Simulation summary

Sr2HoMoO6 (space group P21/c) was studied in hybrid DFT (HSE06) (remark: 4f moments left out), where its largest absolute integrated magnetization in any Mo atomic sphere equals 0.52 μ_B. Within hybrid DFT (HSE06), Ba1 Cu1 F4 (space group I4/mcm, tetragonal) is found to have a largest absolute integrated magnetization in any Cu atomic sphere of 0.81 μ_B.